Simulation summary

HISS run on strontium arsenide [Immm] (remark: doubtful: it includes the strain energy of another functional's geometry) finished: energy relative to the P-3m1 structure = 64.16 meV/atom